Calculated properties

formula; case; functional; remark; quadrupole coupling eQVzz/h of ⁵¹V [MHz]
4H-CSi; defect pair of Be on the Si site and vanadium on the Si site, 4H polytype, charge -2, spin 1/2, on the hexagonal site of Si and the quasi-cubic site of Si, about Cs symmetry, nucleus: V with 4 C at 1.85 to 2.09 Å, part of the defect and with the most spin; DD-PBE0 on HSE06 geometries; not checked against measurements; -5.24
alpha-Al2O3; vanadium on the Al site, charge +1, spin 1/2, about C1 symmetry, nucleus: V with 6 O at 1.80 to 2.00 Å, part of the defect and with the most spin; PBEsol on HSE06 geometries; not checked against measurements; -7.96